{"compound": "Mg at the Mo(110)/TiN(111) coincidence interface with N-terminated TiN", "system": "energetically preferred site, 0.98 nm² of interface per solute atom, 14:13 surface cells matched at 0.8°, mismatch strain of 0.2% and -2.7% taken up by TiN", "method": "DFT-r2SCAN", "remark": "an idealized interface, with no sites tried inside the TiN", "distance from the Mg solute to the nearest N atom [Å]": 2.11, "distance from the Mg solute to the nearest Mo atom [Å]": 2.70, "net Bader charge of the Mg solute [e]": 1.65, "Voronoi volume of the Mg solute [Å^3]": 13.7}